DFT results

compound  system  theory  remark  result
H-Si(110) surface with each top Si atom singly terminated  etch step (*Si)(*SiH)SiF2 + F2(g) → (*Si)SiF3 + *SiHF (F2 breaking the Si-Si chain bond; once the site has reacted with 1 HF), simulation box with 1.25 nm² in-plane area  r2SCAN+rVV10  the molecule's second half may instead land elsewhere or escape  ZPE correction to the reaction energy (separated reactants → product) 0.11 eV
amorphous SrTiO3 network  reaction Sr-O + H2 → Sr-H + H-O of one molecule with one Sr-O bond, 2.47 Å bond (low-product choice), Sr attacked with 8 O neighbours, leaving O with 1 Ti and 2 Sr neighbours at 102° and 117° to the bond  r2SCAN+rVV10  a learned potential made the glass; other bonds change too; reducing the cations instead may be far more favourable; the attacked bond doesn't fully break  ZPE correction to ΔE_rxn (relative to the separated gas molecule and glass) 0.22 eV
threefold-coordinated (sp²) amorphous BN  reaction B-N + HCl → B-Cl + H-N of one molecule with one B-N bond, single typical site: bond length 1.47 Å, B under attack with 3 N neighbors, departing N with 3 B neighbors and angles to the bond of 110° and 122°  r2SCAN+rVV10  the glass is a bond-switching model; the molecule splits at another bond first  ZPE correction to ΔE_rxn (relative to the separated gas molecule and glass) 0.13 eV
H/Si0.5Ge0.5(100)-(2×1) at a coverage of one H on each dimer atom  etch step (*Si)GeH3 → *SiH + GeH2(g) (GeH2 leaving; once the site has reacted with 2 H2), Ge center with initial d(Ge–H) = 1.53, 1.53, 1.54 Å and d(Ge–Si) = 2.40 Å, breaking both the 1.53 and 2.40 Å bonds, cell area 1.22 nm²  r2SCAN+rVV10  may include the relief of strain in an etched pit; one random arrangement of the alloy  ZPE correction to the reaction energy, separated products -0.14 eV
otherwise H-covered (11-20) surface of 4H-SiC  reaction C2H4(g) → C2H4* (addition to dangling bonds; one C atom bonds to each site) at two top atoms that face each other across a trough (bare Si and bare C), slab model with a 1.07 nm² lateral cell  r2SCAN+rVV10  -  zero-point energy correction to the reaction energy from the separated reactants to the product 0.19 eV
GaAs (110) slab with every top Ga bonded to one OH and every top As to one H  etch step *AsH + HCl(g) → Cl (on 1 Ga) + *AsH-H (HCl splitting its H-Cl bond), periodic surface cell, 1.35 nm² in area  r2SCAN+rVV10  the surface is metastable, as it has a lower form  zero-point energy correction to the reaction energy, from separated reactants to product 0.08 eV
amorphous Al2SiO5 network  reaction Si-O + H2 → Si-H + H-O of one molecule with one Si-O bond, at a representative 1.62 Å Si–O bond, with the attacked Si coordinated by 5 O, and the leaving O by 1 Si and 2 Al at 93° and 132° to that bond  r2SCAN+rVV10  a learned potential made the glass; other bonds change too; the attacked bond doesn't fully break  ZPE correction to ΔE_rxn (relative to the separated gas molecule and glass) 0.29 eV
pristine (-111) facet of monoclinic-phase ZrO2  etch step ClF3(g) → ClF2 (on 1 O) + F (on 1 Zr) (ClF3 breaking its Cl-F bond), simulation box with 1.33 nm² in-plane area  r2SCAN+rVV10  -  ZPE correction to the reaction energy (separated reactants → product) 0.01 eV
amorphous Si4O5N2  reaction Si-N + HCl → Si-Cl + H-N of one molecule with one Si-N bond, at one 1.73 Å bond picked as typical, with the attacked Si bonded to 2 O and 2 N, and the leaving N to 3 Si at angles of 123° and 125° to the bond  r2SCAN+rVV10  a learned potential made the glass; the attacked bond doesn't fully break  ZPE correction to ΔE_rxn (relative to the separated gas molecule and glass) 0.17 eV
hydroxylated rutile SnO2(110), with 4.7 terminal OH and 4.7 bridging OH per nm²  reaction O-Sn(tBu)(NMe2)2* + H2O → O-Sn(tBu)(NMe2)(OH)* + HNMe2 (co-reactant's ligand exchange; following O-H* + Sn(tBu)(NMe2)3 → O-Sn(tBu)(NMe2)2* + HNMe2; the grafted Sn is bonded to one O of the surface), 1.29 nm² cell  r2SCAN+rVV10  other bonds change too; sensitive to the slab's thickness  ZPE correction to the reaction energy, separated reactants → separated products 0.09 eV